Computed values

| Crystal | Symmetry | Functional | one-dimensional root-mean-square displacement of indium at 298 K from r2SCAN [Å] |
|---|---|---|---|
| ZnInGaO4 (IGZO) | No. 160 | r2SCAN, harmonic | 0.0671 |